Task: estimate the scalar-relativistic r2SCAN result for the isolated neutral Mn–Ta diatomic system (Φ = V/VC, with VC the bare-nucleus Coulomb repulsion, lowest electronic state found) (remark: not checked against measurements; lacks spin-orbit coupling, which matters here).
Answer: screening function φ(1.6 Å) 2.61e-05, screening function φ(1.8 Å) -0.000114 and screening function φ(2 Å) -0.000157

Task: estimate the scalar-relativistic r2SCAN result for the isolated neutral N–Mo diatomic system (Φ = V/VC, with VC the bare-nucleus Coulomb repulsion, lowest electronic state found) (remark: not checked against measurements).
Answer: screening function φ(0.15 Å) 0.343, screening function φ(0.2 Å) 0.269, screening function φ(0.25 Å) 0.214, screening function φ(0.3 Å) 0.169, screening function φ(0.35 Å) 0.134 and screening function φ(0.4 Å) 0.107

Q: What does scalar-relativistic r2SCAN give for an isolated pair of neutral F and Re atoms (lowest electronic state found, the interaction energy over the bare nuclei's repulsion) (remark: not checked against measurements; lacks spin-orbit coupling, which matters here)?
A: The screening function φ(1.4 Å) is 0.000390, the screening function φ(1.5 Å) is -0.000158 and the screening function φ(1.6 Å) is -0.000509.

Q: What does scalar-relativistic r2SCAN give for the isolated neutral Na–Pt diatomic system (Φ = V/VC, with VC the bare-nucleus Coulomb repulsion, lowest electronic state found) (remark: not checked against measurements; lacks spin-orbit coupling, which matters here)?
A: The screening function φ(0.9 Å) is 0.0115, the screening function φ(1 Å) is 0.00800, the screening function φ(1.1 Å) is 0.00555, the screening function φ(1.2 Å) is 0.00382, the screening function φ(1.3 Å) is 0.00258 and the screening function φ(1.4 Å) is 0.00171.

Task: estimate the scalar-relativistic r2SCAN result for the isolated neutral Cr–Hg diatomic system (Φ = V/VC, with VC the bare-nucleus Coulomb repulsion, lowest electronic state found) (remark: not checked against measurements).
Answer: screening function φ(0.7 Å) 0.0191, screening function φ(0.8 Å) 0.0128, screening function φ(0.9 Å) 0.00882, screening function φ(1 Å) 0.00621, screening function φ(1.1 Å) 0.00446 and screening function φ(1.2 Å) 0.00326

Task: estimate the scalar-relativistic r2SCAN result for an isolated Rb⁰–Rb⁰ atom pair (Φ = V/VC, with VC the bare-nucleus Coulomb repulsion, lowest electronic state found) (remark: not checked against measurements).
Answer: screening function φ(3.5 Å) -1.67e-05

Task: estimate the scalar-relativistic r2SCAN result for an isolated pair of neutral He and Kr atoms (lowest electronic state found, the interaction energy over the bare nuclei's repulsion) (remark: this method missed its lab check on noble gases' repulsion below 80 eV).
Answer: screening function φ(2.2 Å) 0.00104, screening function φ(2.4 Å) 0.000550, screening function φ(2.6 Å) 0.000284, screening function φ(2.8 Å) 0.000144 and screening function φ(3 Å) 7.3e-05

Q: What does scalar-relativistic r2SCAN give for the isolated neutral B–Y diatomic system (Φ = V/VC, with VC the bare-nucleus Coulomb repulsion, lowest electronic state found) (remark: not checked against measurements)?
A: The screening function φ(1.5 Å) is 0.00127, the screening function φ(1.6 Å) is 0.000457, the screening function φ(1.8 Å) is -0.000626 and the screening function φ(2 Å) is -0.00168.